First-principles data

Formula, Space group, Case, Functional, Remark, Result
"freestanding HfO₂ membrane with (001) faces and 6 cation layers, derived from the tetragonal P42/nmc polymorph", -, "NH₃ adsorbed on both surfaces at 2 per 25 Å² each, indexed to lattice parameters 3.6, 3.6 and 5.2 Å", r2SCAN on r2SCAN+rVV10 geometries, not checked against measurements; the bare film is only metastable; it may have no barrier to the lower form; only metastable, "mean NH₃ uptake energy per molecule, relative to the adsorbate-free film (negative if downhill) -0.737 eV"
CuCl(110), -, "reaction Cu* + Cl* + CNCH3(g) → Cu vacancy + CuCl(CNCH3)(g) at a top Cu atom (originally bonded to 3 Cl), 1.60 nm² cell", HSE06-D3(BJ)//r2SCAN+rVV10, "not checked against measurements; the whole slab distorted, so it may not be the real surface", total reaction energy per atom removed 0.61 eV
N on Si's site with added H near the interface of nitrided SiO2 on Si(001), -, 2.6 angstroms inside the silicon from interface 1, HISS, one site in one model; includes a wider rearrangement of the stack; the passivant doesn't stay bonded at the defect; not checked against measurements, "passivation reaction energy ΔEr (products minus reactants, H₂ molecules as the atom reservoir, EF at mid-gap of Si) -1.67 eV"
hafnon (HfSiO₄), -, "complex formed by an yttrium-on-hafnium substitution and a vacancy on the oxygen sublattice, charge 0, spin 1/2, about Cs symmetry, nucleus: O with 1 Si at 1.62 Å and 2 Hf at 2.13 to 2.29 Å, 1.62 Å from the atom with the most spin, mean of 2 alike", PBEsol on HSE06 geometries, this charge is never the stable one, isotropic hyperfine parameter a for ¹⁷O -27.9 MHz; A_dip(¹⁷O) (A∥ = A_iso + 2A_dip) -9.49 MHz; eQV_zz/h at the ¹⁷O nucleus -2.82 MHz; Voronoi spin population of the atom 0.058 electrons
zinc blende GaAs, No. 216, "complex formed by a beryllium-on-gallium substitution and an oxygen-on-arsenic substitution, charge state 0", DFT-r2SCAN, "such values missed their lab check, which had only other elements; one k-point can split like atoms by about 0.3 eV", "initial-state Ga 2p core-level shift (CLS) in binding energy vs. pristine bulk, mean over 3 atoms 2.9 Å from the defect centre 0.58 eV; initial-state Ga 2p core-level shift (CLS) in binding energy vs. pristine bulk, mean over 2 atoms 5.0 Å from the defect centre -0.08 eV; initial-state Ga 2p core-level shift (CLS) in binding energy vs. pristine bulk, mean over 3 atoms 5.1 Å from the defect centre -0.06 eV"
gaseous Zr(NMe2)3(SMe)⁻, -, "doublet, anion of: tris(dimethylamido)(methanethiolato)zirconium", ωB97X-D3(BJ), -, "q_Hirshfeld(Zr) 0.48 e; min. Hirshfeld charge, single NMe2 ligand -0.36 e; max q_Hirshfeld(NMe2 ligand) -0.34 e; Hirshfeld charge on the methanethiolato ligand -0.42 e; Zr Hirshfeld spin population 0.73; Hirshfeld spin on each dimethylamide ligand 0.04"
"dimerized Si₀.₅Ge₀.₅(100) with OH at the Si end and H at the Ge end of each dimer, on alternating sides of the row", -, "etch step (*GeH)(*Si)2Si(OH) + HF(g) → (*GeH)(*Si)2SiF + H2O(g) (HF replacing OH), 1.22 nm² surface cell, reaction at Si breaking its 1.66 Å bond, initial-state bond distances 1.66 Å (O), 2.35 Å (Si), 2.36 Å (Si) and 2.47 Å (Ge)", HSE06-D3(BJ)//r2SCAN+rVV10 with a CCSD(T) cluster correction, r2SCAN+rVV10 missed its lab check on barriers; one random arrangement of the alloy, activation energy Ea with respect to the adsorbed reactant state 1.31 eV; relative TS energy (separated reactants = 0) 0.71 eV; transition-state energy relative to the adsorbed products 1.50 eV
amorphous In-Ga-Zn oxide (In:Ga:Zn = 2:1:2), -, "O atom (bonded to 2 In and 2 Zn; 2.57 Å from the defect) at interstitial H (charge +1; as a hydroxyl; nearest metals Zn at 2.4 Å, In at 2.7 Å, In at 2.7 Å, In at 2.8 Å and Zn at 2.9 Å)", DFT-r2SCAN, such values missed their lab check; a learned potential made the glass, ¹⁷O QCC (C_Q) -2.56 MHz; ηQ 0.43
fluorine-passivated Si(100)-2×1 surface with a single F on every dimer atom, -, "C atom (in C8H24N4Zr; bonded to 3 H and N; one of 8 alike) of reacted Zr(NMe2)4 (split into C4H12F2N2Zr (with F2 from the slab, with no bond to the surface) and 2 × C2H6N (on Si)), surface coverage 0.85 nm⁻²", r2SCAN ΔSCF on r2SCAN+rVV10 geometries, not checked against measurements; other products may be lower, "shift in C 1s binding energy from C bonded to 3 H and N in gas-phase Zr(NMe2)4 (mean over 8 atoms) 0.12 eV; initial-state part of the C 1s shift (relative to C bonded to 3 H and N in gaseous Zr(NMe2)4, a mean over 8 such atoms) 1.43 eV; final-state (screening) part of the C 1s shift relative to C bonded to 3 H and N in gaseous Zr(NMe2)4, a mean over 8 such atoms -1.31 eV"
"a stack of MoS2, WS2 and MoS2 (bottom to top) in AbA CaC AcA stacking", -, "sites lettered from the bottom, anions in capitals, strained to a common lattice", rev-vdW-DF2, not checked against measurements; this method probably binds layers somewhat too strongly, Eb per interface 22.61 meV Å⁻²
α-Al₂O₃, -, "complex formed by a carbon-on-oxygen substitution and a fluorine-on-oxygen substitution, global-minimum configuration found for each charge state", DFT-HSE06, the pair may not be bound; the supercell may bias an open shell's anisotropy; not checked against measurements, "P_min (q = +2, EF at VBM), lowest principal value of the elastic dipole tensor Pij (P > 0 for expansion) 5.2 eV; middle of the three eigenvalues of the elastic dipole P, charge state q = +2, Fermi level pinned at the VBM, P > 0 for expansion 8.9 eV; maximum eigenvalue of the elastic dipole tensor Pij for q = +2 and EF = E_VBM (positive = expansive) 24.3 eV"
4H-SiC, P63mc, "interstitial Pt, 4H polytype, charge +1, spin 1/2, about C1 symmetry, nucleus: C with 3 Si at 1.79 to 2.17 Å and 1 Pt at 1.93 Å, with the most spin", DFT-HSE06, -, smallest-magnitude principal component of the carbon-13 HFC tensor 32.9 MHz; principal ¹³C hyperfine coupling constant of intermediate magnitude 35.2 MHz; ¹³C hyperfine tensor eigenvalue with the largest absolute value 173 MHz; part of the ¹³C hyperfine constant a_iso due to core-electron spin polarization -53.5 MHz
amorphous GaZnO_x (Ga/Zn = 1/1), -, "O atom (bonded to 1 Ga and 2 Zn; 3.34 Å from the defect) at an O vacancy holding one H (charge -1; as H on metal; the missing O was bonded to 2 Ga and 1 Zn; nearest metals Ga at 1.2 Å, Ga at 1.7 Å, Zn at 2.7 Å, Ga at 3.5 Å and Zn at 3.6 Å)", LAK on r2SCAN geometries, such values missed their lab check; a learned potential made the glass; metals trap two of the electrons, ¹⁷O QCC (C_Q) 4.30 MHz
elementary step IrF₆* + B* ⟶ IrF₅* + BF* on B-precovered Ir(211) at 3.7 B per nm², -, in-plane cell area 1.09 nm², rev-vdW-DF2, "the barrier may be too high, as the path starts above the reactants' lowest state", "stretched Ir-F bond length in the TS geometry (bond breaking) 2.08 Å; F–B distance in the transition state, forming bond 2.35 Å; absolute value of the transition-state imaginary frequency, frozen slab 29 1/cm; net QTAIM charge on the adsorbate in the transition state -1.37 e; ΔZPE‡ (forward) -0.02 eV"
reaction AlH(N(CH3)3)* → Al(N(CH3)3)* + H* on Al/Cu-terminated θ-CuAl2(101), -, -, rev-vdW-DF2, this method missed its lab check, "intrinsic activation energy of the surface step, from the adsorbed reactant 0.29 eV"
the reactant complex of the gas-phase protolysis GeCl4 + HN(CH3)2 → GeCl3N(CH3)2 + HCl, -, singlet, PW6B95-D3(BJ)//ωB97X-D3(BJ), not checked against measurements, H − H(separated reactants) at 298 K -32.3 kJ mol⁻¹
3R-MoS₂, -, beryllium-on-molybdenum substitution, DFT-HSE06, a lower state may be missing, (0/-) defect level above the top of the valence band 0.28 eV; (0/-) defect level below the bottom of the conduction band 1.01 eV; (-/2-) defect level above the top of the valence band 0.75 eV; (-/2-) defect level below the bottom of the conduction band 0.55 eV
reaction Al(N(CH3)2)* → Al* + N(CH3)2* on Al/Rh-terminated RhAl(110) precovered with 4.0 Cl per nm², -, in-plane cell area 1.01 nm², r2SCAN+rVV10//rev-vdW-DF2, "this method puts whole depositions too far uphill; the layer rearranges into a higher form than its reference, and a lower one may exist; an adsorbed state may be short-lived", "reaction energy relative to isolated adsorbed species, without coadsorbate interactions 1.61 eV"
clean Cu₂O(111) surface, -, "surface Cu atom (bonded to H and O, and to Si of the adsorbate; 0.6 Å below the adsorbate-free surface's top heavy atom; one of 2 alike) beside reacted Si2H6 (split into SiH3 (on Cu and O) and SiH3 (on Cu)), surface coverage 0.81 nm⁻²", HSE06 ΔSCF on r2SCAN+rVV10 geometries, "its lab check passed, but had no case like this; another termination may be more stable; the surface is metastable, as it has a lower form; includes a rearrangement of the slab; other products may be lower; less sure for a transition metal in a compound", Cu 2p3/2 core-level shift with respect to the substrate line 0.90 eV
adsorbate-free Ru(0001), -, "band of the bend of SiH bonded to three Ru (2 modes per cell) at the reacting site after the step SiH3* → SiH2* + H* (earlier: SiH4 dissociates at its bond to H), in-plane cell area of 1.0 nm²", r2SCAN+rVV10, "such values missed their lab check in r2SCAN+rVV10; other bonds also changed, which the equation doesn't show; the product may have lower forms", intensity-weighted mean harmonic frequency 504 1/cm; harmonic band position after H → D exchange 367 1/cm
an O vacancy near the interface of HfO2/SiO2 on Si(110), -, "1.2 Å into the amorphous SiO2 from interface 1, the upper (110) face of Si against SiO2, at a site bonded to 2 Si", DFT-HSE06, one site in one model, integrated spin density in charge state +2 0.00 μB; shortest Si–Si internuclear distance across the vacancy with defect charge q = +2 4.57 Å
amorphous phase of In-Ga-Zn-O with 2:1:1 cation stoichiometry, -, "In atom (bonded to 6 O at 2.10 to 2.32 Å), undefected host, quenched structure no. 8", r2SCAN with semicore states, "such values missed their lab check, which had only other elements; a learned potential made the glass", C_Q (e²qQ/h) of ¹¹⁵In 49 MHz
hexagonal La₂O₃, -, "copper-on-lanthanum substitution, best-case growth conditions for incorporation, μ_Cu = -0.62 eV and μ_La = -7.53 eV with the elemental standard states as zero", r2SCAN with HSE06 band edges, a lower state may be missing; an unsure finite-size correction; not checked against measurements, formation energy E_f of the defect with charge -4 for a Fermi level at the top of the valence band 16.09 eV
adsorbate-free Mo(110), -, "band of the C-H stretch of CH2 bonded to C and two Mo (the lower in wavenumber of 2 such; one mode per cell) at the reacting site after the step Et* → CH2=CH2* + H* (earlier: Et is adsorbed alone), in-plane cell area of 1.1 nm²", rev-vdW-DF2, such values missed their lab check in r2SCAN+rVV10; the product may have lower forms, wave number (harmonic) 2589 1/cm
an N vacancy near the interface of Al2SiO5 on GaN(0001), -, "0.8 Å into the GaN from interface 2, the N face, (000-1), of GaN against Al2SiO5", TASK, one site in one model; shallow levels aren't counted; includes a wider rearrangement of the stack, charge state with minimum formation energy at the GaN VBM 3 e; most stable defect charge when the Fermi energy is at the bottom of the GaN conduction band -1 e
reaction Rh(EtCp)* + O* → Rh* + cyclo[C(CH2CH3)CH(O)CHCHCH]* on Rh(100), -, -, rev-vdW-DF2, this method puts whole depositions too far uphill, "reaction energy relative to isolated adsorbed species, without coadsorbate interactions 0.46 eV"
"gaseous InC13H27O2, the monomer of In2(C5H9O2)2(C4H9)4 (C5H9O2 has SMILES [O-]CC1CCCO1, C4H9 has SMILES [CH2-]C(C)C)", -, "from the crystal with space group P-1, 1 formula unit per primitive cell, hypothetical packing copied from the Al analogue", rev-vdW-DF2, -, dipole moment 4.11 D; lowest harmonic frequency 18 1/cm
Co, No. 225, substitutional antimony impurity, RPBE, -, local magnetic moment on the solute atom -0.1 μB; change in total magnetic moment due to the defect -3.9 μB
OH-functionalized amorphous InGaZnO₄ (6.9 groups/nm²), -, "reaction O-H* + Sn(tBu)(NMe2)3 → O-Sn(tBu)(NMe2)2* + HNMe2 (first ligand exchange), in-plane supercell area of 1.16 nm²", transition-state theory on r2SCAN+rVV10, this method missed its lab check on barriers; a barrierless path may exist; one patch of a glass that a learned potential made, base-10 logarithm of the forward reaction rate constant (s⁻¹) from the adsorbed complex at 100 °C 8.3; base-10 logarithm of the forward reaction rate constant (s⁻¹) from the adsorbed complex at 200 °C 9.3; base-10 logarithm of the forward reaction rate constant (s⁻¹) from the adsorbed complex at 300 °C 10.0; base-10 logarithm of the forward reaction rate constant (s⁻¹) from the adsorbed complex at 400 °C 10.4
amorphous In-Ga-Zn oxide (In:Ga:Zn = 5:1:6), -, "In atom (bonded to 5 O at 2.08 to 2.33 Å), defect-free, quenched sample 5", r2SCAN with semicore states, "such values missed their lab check, which had only other elements; a learned potential made the glass", C_Q (e²qQ/h) of ¹¹⁵In 338 MHz
anatase TiO2, I41/amd, "Y on Ti's site, net spin 1 μB at charge 0 and 0 μB at charge -1", DFT-HSE06, the same atoms are lower as another defect, mass-weighted lattice relaxation ΔQ between the 0 and -1 charge states 3.00 amu^½ Å; maximum atomic displacement between charge states 0 and -1 0.25 Å
the gas-phase protolysis WH2Cl3 + H2 → WH3Cl2 + HCl, -, -, transition-state theory with Eckart tunneling on PW6B95-D3(BJ)//ωB97X-D3(BJ), the same calculation in ωB97M-V missed its lab check on rates; a structure keeps a stray imaginary mode; strong spin-orbit coupling is left out, base-10 logarithm of the limiting high-pressure rate constant k∞ in cm³ molecule⁻¹ s⁻¹ at 100 °C -26.7; base-10 logarithm of the limiting high-pressure rate constant k∞ in cm³ molecule⁻¹ s⁻¹ at 200 °C -23.7; base-10 logarithm of the limiting high-pressure rate constant k∞ in cm³ molecule⁻¹ s⁻¹ at 300 °C -21.8; base-10 logarithm of the limiting high-pressure rate constant k∞ in cm³ molecule⁻¹ s⁻¹ at 400 °C -20.4